First-principles data

1. CoNiSi4 (P4/mmm), Pt substitutional on Ni, 1 out of 4: PBE lattice parameter a 3.833 Å, cell parameter along the c axis 5.473 Å, mean distance between the dopant and its 8 nearest neighbours 2.463 Å, relative change in volume per atom 3.193 %
2. Mg3ZnS4 (Pm-3m), In substituting for Mg, 8.33% In: PBE lattice parameter a 5.226 Å, mean distance between the dopant and its 6 nearest neighbours 2.635 Å, relative change in volume per atom 1.751 %
3. Hf2Zr4Ni3Pt3Ge6 (P-4m2): PET-OMat-S (machine-learned potential) V/N 18.4 Å³ per atom
4. ordered Ge0.5Sn1.5SiN4 (C2), neutral Si antisite on the Sn site (site 2 of 2), 28 atoms per supercell, pure elements as reference: PBE (remark: doubtful: it includes the strain energy of another functional's geometry) ΔE_f -3.38 eV
5. ordered Sn0.5Ge0.5O2 (P2_1/c), (001) facet, 7.4 Å thick: rigid-ion Morse (force field) surface energy σ 2.16 J m⁻²
6. ordered In0.5Al0.5Sb (R3m), Ge substitutional on Al, 1 out of 7: LDA energy of substitution 1.12 eV
7. ordered Mg0.5Zn0.5Se, (11-20) thin film, ca. 8 Å thick: HSE06@PBE valence band maximum below the vacuum level 6.70 eV
8. Zn6P3I2Cl, sheet: PBEsol (remark: doubtful) valence band maximum below the vacuum level 3.88 eV